Calculated properties

Compound & Space group & System & Theory & Result \\
\hline
intermetallic TiCu$_{3}$Al & Cmcm, no. 63 & - & DFT (r2SCAN) & cell volume per atom 13.0 Å³ per atom \\
HgB$_{4}$N$_{4}$ & P-6m2, no. 187 & - & r²SCAN, from the optical spectrum & free-carrier plasma energy 3.39 eV \\
tin bismuth selenide (SnBi$_{8}$Se) & R-3m, no. 166 & - & r²SCAN+rVV10 & elastic shear modulus 29 GPa; elastic modulus (E) 73 GPa \\
PtGeTe & Pca2$_{1}$, no. 29 & - & r²SCAN+rVV10 & magnetic moment per atom 0.00 μB per atom \\
WMoO6 & P21/c & - & r²SCAN+U & ΔE$_{f}$ -2.05 eV per atom \\
KCu$_{4}$Te$_{2}$S & P4/mmm, no. 123 & (1 0 2) surface & DFT (PBEsol) & surface formation energy 0.22 J/m^2 \\
intermetallic Co$_{2}$BeAl$_{4}$ & Cmmm, no. 65 & - & a learned potential, harmonic, on a structure that the potential relaxed and DFT didn't & lowest Γ-point optical phonon frequency from a machine-learned potential (negative if imaginary) 164 1/cm; highest zone-centre mode wavenumber from an ML force field neglecting LO/TO splitting 511 1/cm; minimum phonon frequency over cell-doubling q-points with a machine-learned interatomic potential (negative values denote imaginary frequencies) 89 1/cm; most negative phonon frequency (MLIP, 0 if no imaginary modes) 0 1/cm; highest phonon frequency from a machine-learned interatomic potential 514 1/cm; MLIP-predicted mean phonon wavenumber 279 1/cm \\
zinc tin phosphide (ZnSnP$_{2}$) & P-4m2, no. 115 & bands: hse06, direction: fastest, kelvin: 300, field: 20, length: 50 & ensemble Monte Carlo (on r²SCAN's valleys corrected by HSE06) & peak electron drift velocity 1.51 10⁷ cm/s; field required for 90% of maximum electron velocity 15 kV/cm; (v$_{peak}$ − v$_{d}$(2E_peak))/v$_{peak}$ for electrons 16 %; electron drift velocity under an applied field of 20 kV/cm 1.50 10⁷ cm/s; mean electron energy ⟨E⟩ (F = 20 kV/cm) 0.134 eV; average electron velocity over the first 50 nm at 20 kV/cm 1.26 10⁷ cm/s \\
In$_{7}$As$_{5}$S$_{3}$ & R3m, no. 160 & - & r²SCAN+rVV10 & ρ$_{calc}$ 5.07 g/cm³; energy relative to the most stable decomposition products 39 meV per atom; energy of cohesion 3.33 eV per atom \\
lithium magnesium boride (Li$_{2}$MgB$_{2}$) & R-3m, no. 166 & - & r²SCAN+rVV10 & cell volume per atom 13.5 Å³ per atom \\
niobium vanadium oxide (Nb$_{3}$V$_{5}$O$_{20}$) & P4, no. 75 & - & r²SCAN+U, of the electrons alone, at long wavelengths & optical anisotropy Δn 0.359; refractive index (RI) 2.273 \\
intermetallic LiMg$_{2}$In$_{3}$ & P4/mmm, no. 123 & - & DFT (PBEsol) & elastic shear modulus 16 GPa; elastic modulus (E) 42 GPa \\